Calculated properties

Task: estimate the HSEsol result for Ba1 Fe1 O1 S1 in P2₁/m.
Answer: largest atomic spin magnetic moment 3.481 μ_B